| Compound | Space group | System | Method | Result |
|---|---|---|---|---|
| InAu2PdCo | P3m1 | Ag_In, 1 in 6 | DFT-r2SCAN | unit-cell parameter a 4.304 angstrom; c 5.661 angstrom; average nearest-neighbor distance at the 11-coordinate dopant site 2.944 angstrom; lattice volume change on a per-atom basis -0.349 % |
| Nb2AsP | C2 | Ti_Nb (site 3 of 5), 1 in 16 | DFT-r2SCAN | unit-cell parameter a 10.73 angstrom; length of lattice vector b 11.62 angstrom; c 4.807 angstrom; average nearest-neighbor distance at the 6-coordinate dopant site 2.569 angstrom; lattice volume change on a per-atom basis -0.084 % |
| Co2CaP2 | - | (100)-oriented film, about 8 Å thick (on the ordered crystal's own axes) | DFT-PBEsol | unit-cell parameter a 3.844 angstrom; length of lattice vector b 9.122 angstrom; ⟨dNN⟩ 2.318 angstrom; thickness between the outermost atoms 6.128 angstrom |
| HfLi2TeO6 | R3 | N_O (4-fold site), 1 in 24 | DFT-HSE06 | unit-cell parameter a 5.160 angstrom; c 13.84 angstrom; average nearest-neighbor distance at the 4-coordinate dopant site 2.173 angstrom; lattice volume change on a per-atom basis 0.609 % |
| Fe3VZr2 | P63/mmc | Ta_V, 1 in 6 | DFT-PBEsol | unit-cell parameter a 5.034 angstrom; c 7.782 angstrom; average nearest-neighbor distance at the 6-coordinate dopant site 2.517 angstrom; lattice volume change on a per-atom basis 1.128 % |
| CeAgPb | P63mc | - | DFT-PBEsol | unit-cell parameter a 4.849 angstrom; c 7.410 angstrom |
| wurtzite AlN | P63mc | Nb substituting for Al, 1 in 24 | DFT-r2SCAN | unit-cell parameter a 3.131 angstrom; c 4.976 angstrom; average nearest-neighbor distance at the 4-coordinate dopant site 2.100 angstrom; lattice volume change on a per-atom basis 1.528 % |
| Ni2PdCo7 | P3m1 | Au_Ni (site 1 of 2), 12.5% Au | DFT-r2SCAN | unit-cell parameter a 2.531 angstrom; c 20.50 angstrom; average nearest-neighbor distance at the 12-coordinate dopant site 2.559 angstrom; lattice volume change on a per-atom basis 1.688 % |